Simulation summary

compound	symmetry	case	method	remark	transverse orbital magnetoresistance Δρ/ρ (averaged over three axes, with field times mean free path at 100 T nm) [%]	transverse orbital magnetoresistance Δρ/ρ (averaged over three axes, with field times mean free path at 1000 T nm) [%]	longitudinal orbital magnetoresistance Δρ/ρ (averaged over three axes, with field times mean free path at 100 T nm) [%]	longitudinal orbital magnetoresistance Δρ/ρ (averaged over three axes, with field times mean free path at 1000 T nm) [%]
As<sub>7</sub>Ni<sub>12</sub>Y<sub>2</sub>	P-6	r2SCAN-optimized geometry	LAK + Boltzmann transport with a constant mean free path	not checked against measurements	2.0	73	0.94	20